When cleavage through a sheet of Zn on Co sites in the (0001) plane of Co [P63/mmc] (4.78 Zn per nm² or 1 per 4 primitive cells of the plane, neutral cell, cut between atomic planes 1.98 Å apart) is calculated with PBEsol, the maximum atomic moment m_max at a rigid cleavage opening of 2.2 Å is 1.76 μ_B and the maximum local magnetic moment at large rigid separation is 1.76 μ_B. We ran r2SCAN on a free-standing 1.1 nm thick (111) film of TiN [Fm-3m] (9 atomic layers, both faces Ti-terminated) (remark: magnetic here, unlike the bulk, perhaps spuriously) and found that its maximum atomic magnetic moment is 0.62 μ_B, its lowest signed atom-resolved magnetic moment (positive along the largest moment) is -0.15 μ_B and its sum of local magnetic moments per 9-atom cell is 1.26 μ_B. We ran RPBE on rescaled r2SCAN geometries on a free-standing 0.6 nm diameter [110] nanowire of TiAl [P4/mmm] (indices of the four-atom cell, 5 atoms per repeat, as Al3Ti2) and found that its maximum atomic magnetic moment is 0.96 μ_B, its lowest signed atom-resolved magnetic moment (positive along the largest moment) is -0.02 μ_B and its sum of local magnetic moments per 5-atom cell is 1.69 μ_B. When a free-standing (100) slab, 0.45 nm thick, of RuAl [No. 221] (3 atomic planes, top and bottom surfaces terminated by aluminum) is calculated with PBEsol on rescaled r2SCAN geometries, the maximum atomic magnetic moment is 0.09 μ_B, the lowest signed atom-resolved magnetic moment (positive along the largest moment) is 0.02 μ_B and the sum of local magnetic moments per 3-atom cell is 0.13 μ_B.